Calculated properties

Formula  Space group  Theory  Mean distance from the Au site to its 3 nearest neighbours [Å]
Au2CO3  P21/m, No. 11  PBEsol  2.288